First-principles data

r2SCAN run on monoclinic HfO₂ (P2₁/c, no. 14), pair made of tin at the hafnium position and sulfur at the oxygen position, charge 0, on the O site with 3 Hf at 2.04 to 2.14 Å, atom: Hf with 6 O at 2.04 to 2.28 Å and 1 S at 2.52 Å, 2.5 Å from the defect finished: QTAIM atomic charge of Hf in the ground state = 2.58 e, defect-induced change in the Bader charge on hafnium = -0.07 e